A scandium dopant on a hafnium site neighboring a lanthanum dopant on a hafnium site (Sc_Hf–La_Hf) in monoclinic hafnium(IV) oxide (charge -1, spin 1/2, about C1 symmetry, nucleus: Hf with 7 O at 2.01 to 2.32 Å, 2.07 Å from the atom with the most spin) was studied in HSE06 (remark: this charge is never the stable one; the isotropic part lacks core polarization), where its isotropic ¹⁷⁷Hf hyperfine coupling a equals -23.9 MHz and its axial ¹⁷⁷Hf hyperfine coupling b (A∥ = a + 2b) equals -0.82 MHz.